Calculations on an Ir-for-Ga substitution in InGaZnO4 (P2/m) (Ga and Zn ordered in rows, charge +2, atom: Zn with 5 O at 1.94 to 2.29 Å, 3.4 Å from the defect) with HSE06 ΔSCF on r2SCAN geometries (remark: such values missed their lab check, which had only other elements) yield a Zn 2p XPS chemical shift relative to the defect-free host of 0.93 eV.